Calculated properties

hafnium disulfide (HfS2) [R-3m], Fe substituting for Hf, at the chemical potential limit most favorable to the defect; r2SCAN+rVV10 with HSE06 band edges; ΔHf (EF = E_VBM + Eg/2): 1.49 eV